Computed values

We ran GGA-PBEsol on a neutral missing Sn atom (VSn) (next to 3 In, 4 Ni and 2 Rh) in orthorhombic RhNi₅In₃Sn₃ (space group Pmm2) (24-atom supercell, elemental reference states) and found that its formation energy is 2.18 eV.
We ran GGA-PBEsol on a neutral Co-on-Ru antisite in Ti3MoRuCo (space group P4mm) (24-atom cell) and found that its DOS within ~0.4 eV of EF is 0.822 states/eV per atom.
We ran r²SCAN on Y substituting for La in La3HfBi5 (space group P63/mcm) (1 in 12) and found that its a-axis lattice constant is 9.839 Å, its c-axis length is 6.561 Å, its average bond length at the dopant site (9 nearest neighbors) is 3.415 Å and its lattice volume change on a per-atom basis is -0.659 %.
We ran MS0 on a (112̄0)-oriented surface of trigonal KTlAu₂Te₂ (space group P3̄m1) (d_slab = 7.0 Å) and found that its E_vac − E_VBM is 4.57 eV.
When rhombohedral Zr₆ON₃ (space group R3) is calculated with BLYP, the theoretical energy gap is 0.00 eV.
When monoclinic Li₂CrCl₄ (space group C2/c) is calculated with PBEsol+U (remark: not the ground state), the maximum local spin moment is 3.748 Bohr magnetons.
We ran r²SCAN on neutral H at an interstitial site (Hᵢ) in monoclinic Na₂TlAs (space group P2₁/m) (cell size N_atoms = 32) and found that its greatest distance moved by any host atom is 0.215 Å.
When a S-for-O substitution (SO) (site 5 of 6) in monoclinic SrNb₂O₆ (space group P2₁/c) (substituted fraction x = 1/24) is calculated with HSE06, the a-axis lattice constant is 7.739 Å, the b is 5.682 Å, the c-axis length is 11.21 Å, the average bond length at the dopant site (2 nearest neighbors) is 2.365 Å and the lattice volume change on a per-atom basis is 3.585 %.
When a Hf-for-Sc substitution (HfSc) (site 2 of 2) in monoclinic Sc₆GeSe₂S₃ (space group C2/m) (substituted fraction x = 1/18) is calculated with r²SCAN, the DOS within ~0.4 eV of EF is 0.438 states/eV per atom.
When a neutral missing In atom (VIn) (5-fold site) in a sheet of In₂SSeTe (cell size N_atoms = 35) is calculated with HSE06 (remark: doubtful: the cells may differ in a second way, such as a distortion that only some of them made, so their differences needn't come from the stated change), the vacuum work function is 4.58 eV.
We ran r²SCAN on Cu2CdSiS4 (space group I-42m) and found that its directionally averaged hole effective mass (harmonic mean) is 0.620 m_e.
When a (010)-oriented surface of monoclinic BaScAuSe₃ (space group P2₁/m) (d_slab = 10.2 Å) is calculated with r²SCAN+SOC (remark: doubtful: it includes the strain energy of another functional's geometry), the E_surf is 0.49 J m-2.
We ran LDA on a (010)-oriented surface of orthorhombic Mn₂B (space group Fddd) (d_slab = 3.5 Å) (remark: doubtful: it includes the strain energy of another functional's geometry) and found that its E_surf is 4.55 J m-2.
When cubic MnAuCuAl (space group F4̄3m) is calculated with LDA (remark: doubtful: it includes the strain energy of another functional's geometry), the E_f is -0.09 eV per atom.
When a neutral missing Se atom (VSe) (site 2 of 6) in monoclinic YTlP₂Se₆ (space group P2₁) (40-atom supercell, elemental reference states) is calculated with PET-OMAD-S (machine-learned potential), the formation energy is 0.72 eV.
We ran MACE-MPA-0+D3(BJ) (machine-learned potential) on a Bi-for-Mn substitution (BiMn) in orthorhombic Cd₂MnHgTe₄ (space group Pmm2) (substituted fraction x = 1/4) and found that its substitution energy is 0.92 eV.
When a neutral missing Br atom (VBr) in tetragonal Rb₂CdCl₂Br₂ (space group I4/mmm) (35-atom supercell, elemental reference states) is calculated with HSE06 (remark: doubtful: it includes the strain energy of another functional's geometry), the formation energy is 3.20 eV.
When rhombohedral Ti₄CuAl₃ (space group R3m) is calculated with GGA-PBEsol (remark: without LO-TO splitting), the top zone-centre optical mode is 322 cm⁻¹.
When CoNi4Ag3 (space group Cmmm) is calculated with r²SCAN, the cell volume per atom is 13.1 Å³/atom.
We ran SevenNet-0 (machine-learned potential) on tetragonal YCuOSe (space group P4/nmm) and found that its elastic modulus C44 is 12.60 GPa, its νH is 0.366, its aggregate compressional wave velocity VP is 4.364 km s⁻¹, its isotropic aggregate VS is 2.004 km s⁻¹ and its Debye temperature ΘD from the average sound velocity is 263.4 K.
When monoclinic RbNaAgSb (space group P2₁/m) is calculated with HSE06, the theoretical width of the largest electronic gap close to EF is 1.083 eV and the theoretical occupied-unoccupied gap is 1.083 eV.
We ran LDA on a (010)-oriented surface of orthorhombic FeCo₆Ga₅ (space group Cmmm) (d_slab = 6.0 Å) and found that its total magnetic moment per atom is 0.49 μB/atom.
We ran HSE06 on an In-for-Sn substitution (InSn) in cubic antiperovskite Ba₃SnN (substituted fraction x = 1/8) and found that its DOS within ~0.4 eV of EF is 1.001 states/eV per atom.
When a N-for-O substitution (NO) in tetragonal NaLiSeO₄ (space group I4̄) (with 6.25% nitrogen) is calculated with r²SCAN, the total magnetic moment per cell is 1 Bohr magnetons and the maximum local spin moment is 0.586 Bohr magnetons.